Q: What does GFN1-xTB (tight binding) give for ordered Si₀.₅Ge₀.₅ (Amm2, No. 38) (-1.2% biaxial strain in the (100) plane)?
A: The E(ε) − E(0) is 3.115 meV/atom and the average in-plane stress (tensile positive) is -1.802 GPa.

Q: What does MACE-MPA-0 (machine-learned potential) give for Ba₂CoSe₂O₆Cl₂ (Pnnm, No. 58) (-1.5% uniaxial strain along [010], other dimensions held)?
A: The E(ε) − E(0) is 0.871 meV/atom and the uniaxial normal stress (compression negative) is -0.990 GPa.

Q: What does GGA-PBEsol give for Sr₂AlNbO₆ (P4/mmm, No. 123) (-1% biaxial strain in the (100) plane)?
A: The E(ε) − E(0) is 3.007 meV/atom and the average in-plane stress (tensile positive) is -3.886 GPa.

Task: estimate the GGA-PBE result for BaMgTe₂O₇ (Ama2, No. 40) (+3% uniaxial strain along [100], other dimensions held).
Answer: E(ε) − E(0) 7.721 meV/atom and uniaxial normal stress (compression negative) 5.697 GPa

Q: What does GFN1-xTB (tight binding) give for ordered Sn₀.₂₅Si₀.₂₅Ge₀.₅ (Cm, No. 8) (+2% uniaxial strain along [100])?
A: The E(ε) − E(0) is 2.705 meV/atom and the uniaxial normal stress (compression negative) is 1.695 GPa.

Q: What does PET-OMAD-S (machine-learned potential) give for GeSiO4 (P21/c) (+1% uniaxial strain along [100], other dimensions held)?
A: The E(ε) − E(0) is 1.164 meV/atom and the uniaxial normal stress (compression negative) is 4.296 GPa.

Task: estimate the GGA-PBEsol result for HfWO₅ (Pm, No. 6) (+1% biaxial strain in the (001) plane).
Answer: E(ε) − E(0) 2.408 meV/atom and average in-plane stress (tensile positive) 3.140 GPa

Q: What does r²SCAN give for PbCdTe₂ (R3̄m, No. 166) (+2.4% uniaxial strain along [0001], other dimensions held)?
A: The E(ε) − E(0) is 3.824 meV/atom and the uniaxial normal stress (compression negative) is 1.619 GPa.

Task: estimate the GGA-PBE result for ordered In₀.₃₇₅Ga₀.₆₂₅Sb (Pm, No. 6) (+0.5% uniaxial strain along [001]).
Answer: E(ε) − E(0) 0.169 meV/atom and uniaxial normal stress (compression negative) 0.347 GPa

Q: What does MACE-MPA-0 (machine-learned potential) give for Ti₄VCN₄ (R3m, No. 160) (-1% uniaxial strain along [0001])?
A: The E(ε) − E(0) is 1.044 meV/atom and the uniaxial normal stress (compression negative) is -3.514 GPa.

Task: estimate the revPBE+D3(BJ) result for InAlO3 (R32) (+1% biaxial strain in the (0001) plane).
Answer: E(ε) − E(0) 2.849 meV/atom and average in-plane stress (tensile positive) 4.136 GPa

Task: estimate the PET-OMat-S (machine-learned potential) result for CrVO₄-III (+0.8% biaxial strain in the (010) plane) (remark: not the ground state).
Answer: E(ε) − E(0) 1.002 meV/atom and average in-plane stress (tensile positive) 1.619 GPa

Task: estimate the MACE-MPA-0 (machine-learned potential) result for cubic CdF₂ (-3.6% biaxial strain in the (001) plane, other dimensions held).
Answer: E(ε) − E(0) 24.43 meV/atom and average in-plane stress (tensile positive) -8.581 GPa

Q: What does SevenNet-0 (machine-learned potential) give for CaCN₂ (R3̄m, No. 166) (-1% biaxial strain in the (0001) plane)?
A: The E(ε) − E(0) is 1.006 meV/atom and the average in-plane stress (tensile positive) is -1.091 GPa.

Q: What does EAM (force field) give for L12 Ni₃Fe (+1% biaxial strain in the (001) plane)?
A: The E(ε) − E(0) is 0.991 meV/atom and the average in-plane stress (tensile positive) is 1.380 GPa.

Q: What does PET-OMat-S (machine-learned potential) give for TaNbAsP (Imm2, No. 44) (+3% biaxial strain in the (010) plane)?
A: The E(ε) − E(0) is 23.44 meV/atom and the average in-plane stress (tensile positive) is 7.215 GPa.

Task: estimate the PET-OMat-S (machine-learned potential) result for Hf3VAlSi3 (Pm) (+1.2% uniaxial strain along [010]).
Answer: E(ε) − E(0) 1.333 meV/atom and uniaxial normal stress (compression negative) 2.095 GPa

Task: estimate the GGA-PBEsol result for ordered RuGe₀.₂₅Si₀.₇₅ (R3, No. 146) (-1.5% biaxial strain in the (0001) plane).
Answer: E(ε) − E(0) 8.557 meV/atom and average in-plane stress (tensile positive) -7.025 GPa

Q: What does GGA-PBEsol give for Cd₂Zn₂Se₃Te (Cm, No. 8) (-1.5% biaxial strain in the (001) plane)?
A: The E(ε) − E(0) is 2.835 meV/atom and the average in-plane stress (tensile positive) is -1.094 GPa.

Q: What does r²SCAN give for SnSb2Se2Te2 (R-3m) (+1.6% biaxial strain in the (0001) plane) (remark: doubtful)?
A: The E(ε) − E(0) is 3.063 meV/atom.

Task: estimate the Stillinger-Weber (force field) result for Cd₃Zn₃S₅Se (Cm, No. 8) (+0.5% biaxial strain in the (001) plane).
Answer: E(ε) − E(0) 0.469 meV/atom and average in-plane stress (tensile positive) 0.667 GPa

Q: What does non-SCC DFTB (tight binding) give for diamond (C) (-3% uniaxial strain along [001], other dimensions held)?
A: The E(ε) − E(0) is 18.43 meV/atom and the uniaxial normal stress (compression negative) is -35.28 GPa.

Task: estimate the MACE-MPA-0 (machine-learned potential) result for Na₆O₂BrI (P4/mmm, No. 123) (+0.5% biaxial strain in the (100) plane).
Answer: E(ε) − E(0) 0.219 meV/atom and average in-plane stress (tensile positive) 0.332 GPa

Q: What does PET-OMat-S (machine-learned potential) give for ordered NiSi₀.₂₅Ge₀.₇₅ (Pmn2₁, No. 31) (+3% uniaxial strain along [001])?
A: The E(ε) − E(0) is 3.472 meV/atom and the uniaxial normal stress (compression negative) is 2.799 GPa.